DFT results

non-crystalline In–Ga–Zn oxide with [In]:[Ga]:[Zn] = 2:1:3, O atom (bonded to 1 In, 1 Ga and 2 Zn; 3.32 Å from the defect) at an O vacancy holding one H (charge -1; as H on metal; the missing O was bonded to 1 In, 1 Ga and 2 Zn; nearest metals In at 1.9 Å, Ga at 1.9 Å, Zn at 2.4 Å, Zn at 2.4 Å and Zn at 3.4 Å) by DFT-r2SCAN (remark: such values missed their lab check; a learned potential made the glass; it may ionize in a larger cell; metals trap two of the electrons, and in HSE06 such forms are almost never as stable as charge +1) => quadrupole coupling C_Q of ¹⁷O 2.02 MHz, field-gradient asymmetry η 0.35
amorphous Ga2O3 (a-Ga2O3), O atom (bonded to 3 Ga; 2.00 Å from the defect) at interstitial H (charge -1; as a hydroxyl; nearest metals Ga at 2.6 Å, Ga at 2.6 Å, Ga at 2.8 Å, Ga at 2.9 Å and Ga at 3.1 Å) by DFT-r2SCAN (remark: such values missed their lab check; a learned potential made the glass; metals trap two of the electrons, and in HSE06 such forms are almost never as stable as charge +1; includes a lasting rearrangement of the glass) => quadrupole coupling C_Q of ¹⁷O 3.56 MHz, field-gradient asymmetry η 0.20
low-density amorphous structure of InGaZnO4 at 4.75 grams per cubic centimetre, O atom (bonded to 2 In, 1 Ga and 1 Zn; 2.73 Å from the defect) at an O vacancy holding one H (charge +1; as H on metal; the missing O was bonded to 1 In, 1 Ga and 2 Zn; nearest metals Zn at 1.7 Å, Zn at 1.9 Å, Ga at 2.2 Å, In at 2.5 Å and Zn at 3.1 Å) by DFT-r2SCAN (remark: such values missed their lab check; a learned potential made the glass) => quadrupole coupling C_Q of ¹⁷O -2.99 MHz, field-gradient asymmetry η 0.84
non-crystalline In–Ga–Zn oxide with [In]:[Ga]:[Zn] = 5:1:6, O atom (bonded to 2 In, 1 Ga and 1 Zn at 1.95 to 2.21 Å), pristine structure from quench run 4 by r2SCAN with semicore states (remark: such values missed their lab check; a learned potential made the glass) => quadrupole coupling C_Q of ¹⁷O 0.88 MHz
non-crystalline In–Ga–Zn oxide with [In]:[Ga]:[Zn] = 3:1:1, O atom (bonded to 2 In and 1 Ga; 2.69 Å from the defect) at interstitial H (charge +1; as a hydroxyl; nearest metals Zn at 2.4 Å, In at 2.6 Å, Ga at 2.7 Å, In at 3.1 Å and In at 3.1 Å) by LAK on r2SCAN geometries (remark: such values missed their lab check; a learned potential made the glass; the sign means little, as η is near 1) => quadrupole coupling C_Q of ¹⁷O -4.45 MHz
amorphous In-Zn mixed oxide with a molar In-to-Zn ratio of 1:2, O atom (bonded to 1 In and 3 Zn; 3.18 Å from the defect) at an O vacancy holding two H (charge +2; as one H on metal and a hydroxyl; the missing O was bonded to 2 In and 2 Zn; nearest metals Zn at 1.9 Å, In at 2.0 Å, In at 2.3 Å, Zn at 3.0 Å and Zn at 3.5 Å) by DFT-r2SCAN (remark: such values missed their lab check; a learned potential made the glass) => quadrupole coupling C_Q of ¹⁷O 2.02 MHz, field-gradient asymmetry η 0.45
amorphous In-Ga-Zn oxide (In:Ga:Zn = 2:2:1), O atom (bonded to 1 In and 2 Ga at 1.86 to 2.24 Å), defect-free, quenched sample 2 by LAK on r2SCAN geometries (remark: such values missed their lab check; a learned potential made the glass) => quadrupole coupling C_Q of ¹⁷O -3.08 MHz
non-crystalline In–Ga–Zn oxide with [In]:[Ga]:[Zn] = 1:1:4, O atom (bonded to 1 Ga and 2 Zn at 1.82 to 1.94 Å), pristine structure from quench run 4 by r2SCAN with semicore states (remark: such values missed their lab check; a learned potential made the glass) => quadrupole coupling C_Q of ¹⁷O 5.48 MHz
amorphous In-Ga mixed oxide with a molar In-to-Ga ratio of 1:1, O atom (bonded to 1 In and 2 Ga at 1.84 to 2.10 Å), pristine structure from quench run 4 by DFT-r2SCAN (remark: such values missed their lab check; a learned potential made the glass) => quadrupole coupling C_Q of ¹⁷O 5.44 MHz, field-gradient asymmetry η 0.30
amorphous In-Ga-Zn oxide (In:Ga:Zn = 3:1:2), O atom (bonded to 1 In, 1 Ga and 1 Zn; 3.88 Å from the defect) at interstitial H (charge -1; as a hydroxyl; nearest metals In at 2.4 Å, In at 2.5 Å, Ga at 2.6 Å, Zn at 2.7 Å and Zn at 2.8 Å) by HSE06 on r2SCAN geometries (remark: such values missed their lab check; a learned potential made the glass; metals trap two of the electrons, and in HSE06 such forms are almost never as stable as charge +1) => quadrupole coupling C_Q of ¹⁷O 4.86 MHz
amorphous In-Ga mixed oxide with a molar In-to-Ga ratio of 3:1, O atom (bonded to 4 In at 2.09 to 2.25 Å), pristine structure from quench run 2 by DFT-r2SCAN (remark: such values missed their lab check; a learned potential made the glass) => quadrupole coupling C_Q of ¹⁷O -2.60 MHz, field-gradient asymmetry η 0.30
non-crystalline In–Ga–Zn oxide with [In]:[Ga]:[Zn] = 1:2:1, O atom (bonded to 1 In and 2 Ga; 3.51 Å from the defect) at an O vacancy holding one H (charge +1; as H on metal; the missing O was bonded to 1 In, 1 Ga and 1 Zn; nearest metals Ga at 1.7 Å, Zn at 1.9 Å, In at 2.9 Å, Zn at 3.5 Å and Ga at 3.5 Å) by DFT-r2SCAN (remark: such values missed their lab check; a learned potential made the glass; includes a lasting rearrangement of the glass) => quadrupole coupling C_Q of ¹⁷O 5.73 MHz, field-gradient asymmetry η 0.61
amorphous Ga-Zn mixed oxide with a molar Ga-to-Zn ratio of 1:2, O atom (bonded to 4 Zn at 1.95 to 2.09 Å), pristine structure from quench run 2 by HSE06 on r2SCAN geometries (remark: such values missed their lab check; a learned potential made the glass) => quadrupole coupling C_Q of ¹⁷O -1.84 MHz
amorphous In-Ga-Zn oxide (In:Ga:Zn = 4:2:3), O atom (bonded to 1 In, 1 Ga and 1 Zn at 1.80 to 2.05 Å), defect-free, quenched sample 5 by DFT-r2SCAN (remark: such values missed their lab check; a learned potential made the glass) => quadrupole coupling C_Q of ¹⁷O 3.42 MHz, field-gradient asymmetry η 0.82
amorphous In-Zn mixed oxide with a molar In-to-Zn ratio of 1:5, O atom (neighbours Zn at 1.90 Å (which has 4 O), Zn at 2.00 Å (4 O), Zn at 2.00 Å (3 O), In at 2.37 Å (6 O); 3.14 Å from the defect) at interstitial H (charge -1; as H on metal; nearest metals Zn at 1.7 Å, Zn at 1.9 Å, Zn at 2.3 Å, Zn at 2.6 Å and Zn at 3.1 Å) by HSE06 on r2SCAN geometries (remark: such values missed their lab check; a learned potential made the glass; usually not the lowest form at this charge) => quadrupole coupling C_Q of ¹⁷O 5.74 MHz, field-gradient asymmetry η 0.24
amorphous In-Ga mixed oxide with a molar In-to-Ga ratio of 2:1, O atom (bonded to 2 In and 2 Ga; 3.80 Å from the defect) at interstitial H (charge -1; as a hydroxyl; nearest metals Ga at 2.3 Å, In at 2.6 Å, Ga at 2.7 Å, In at 3.0 Å and Ga at 3.5 Å) by LAK on r2SCAN geometries (remark: such values missed their lab check; a learned potential made the glass; it may ionize in a larger cell; metals trap two of the electrons, and in HSE06 such forms are almost never as stable as charge +1; includes a lasting rearrangement of the glass) => quadrupole coupling C_Q of ¹⁷O -1.89 MHz
amorphous In2O3, O atom (bonded to 3 In; 3.95 Å from the defect) (the lower in coupling of 2 such) at interstitial H (charge +1; as a hydroxyl; nearest metals In at 2.6 Å, In at 2.6 Å, In at 2.7 Å, In at 3.1 Å and In at 3.3 Å) by HSE06 on r2SCAN geometries (remark: such values missed their lab check; a learned potential made the glass; the sign means little, as η is near 1) => quadrupole coupling C_Q of ¹⁷O -3.11 MHz
amorphous Ga-Zn mixed oxide with a molar Ga-to-Zn ratio of 5:1, O atom (bonded to 3 Ga; 2.51 Å from the defect) at an O vacancy (charge 0; the missing O was bonded to 2 Ga and 1 Zn; nearest metals Ga at 1.6 Å, Ga at 1.8 Å, Zn at 2.5 Å, Ga at 3.0 Å and Ga at 3.3 Å) by DFT-r2SCAN (remark: such values missed their lab check; a learned potential made the glass) => quadrupole coupling C_Q of ¹⁷O 4.19 MHz, field-gradient asymmetry η 0.69
non-crystalline In–Ga–Zn oxide with [In]:[Ga]:[Zn] = 2:1:2, O atom (bonded to 2 In and 2 Zn; 3.55 Å from the defect) at an O vacancy holding one H (charge +1; as H on metal; the missing O was bonded to 3 In and 1 Ga; nearest metals Ga at 1.8 Å, In at 2.4 Å, In at 2.5 Å, In at 2.5 Å and Ga at 3.6 Å) by DFT-r2SCAN (remark: such values missed their lab check; a learned potential made the glass) => quadrupole coupling C_Q of ¹⁷O 1.98 MHz, field-gradient asymmetry η 0.86
non-crystalline In–Ga–Zn oxide with [In]:[Ga]:[Zn] = 1:3:6, O atom (bonded to 1 Ga and 3 Zn; 3.18 Å from the defect) at interstitial H (charge -1; as a hydroxyl; nearest metals Ga at 2.4 Å, Zn at 2.5 Å, Zn at 2.6 Å, Zn at 2.7 Å and Ga at 2.9 Å) by LAK on r2SCAN geometries (remark: such values missed their lab check; a learned potential made the glass; metals trap two of the electrons, and in HSE06 such forms are almost never as stable as charge +1; includes a lasting rearrangement of the glass) => quadrupole coupling C_Q of ¹⁷O 3.31 MHz
amorphous In-Zn mixed oxide with a molar In-to-Zn ratio of 2:1, O atom (bonded to 3 In and 1 Zn at 1.99 to 2.33 Å), pristine structure from quench run 1 by LAK on r2SCAN geometries (remark: such values missed their lab check; a learned potential made the glass) => quadrupole coupling C_Q of ¹⁷O -3.46 MHz
amorphous In-Zn mixed oxide with a molar In-to-Zn ratio of 1:3, O atom (bonded to 1 In and 3 Zn; to 4 Zn without the defect; 2.44 Å from the defect) at interstitial H (charge -1; as H on metal; nearest metals Zn at 1.6 Å, Zn at 1.8 Å, Zn at 1.8 Å, Zn at 2.5 Å and Zn at 3.3 Å) by LAK on r2SCAN geometries (remark: such values missed their lab check; a learned potential made the glass; usually not the lowest form at this charge) => quadrupole coupling C_Q of ¹⁷O 4.38 MHz
amorphous Ga-Zn oxide (Ga:Zn = 1:1), O atom (bonded to 2 Ga and 2 Zn; to 2 Ga and 1 Zn without the defect; 2.87 Å from the defect) at an O vacancy holding one H (charge +1; as H on metal; the missing O was bonded to 1 Ga and 3 Zn; nearest metals Zn at 1.7 Å, Zn at 1.8 Å, Zn at 2.6 Å, Ga at 3.2 Å and Ga at 3.2 Å) by LAK on r2SCAN geometries (remark: such values missed their lab check; a learned potential made the glass; includes a lasting rearrangement of the glass) => quadrupole coupling C_Q of ¹⁷O -4.18 MHz
non-crystalline In–Ga–Zn oxide with [In]:[Ga]:[Zn] = 5:1:3, O atom (bonded to 4 In; 3.50 Å from the defect) at an O vacancy (charge 0; the missing O was bonded to 4 In; nearest metals In at 1.8 Å, In at 2.2 Å, In at 2.3 Å, In at 2.5 Å and In at 3.7 Å) by DFT-r2SCAN (remark: such values missed their lab check; a learned potential made the glass) => quadrupole coupling C_Q of ¹⁷O -0.36 MHz, field-gradient asymmetry η 0.74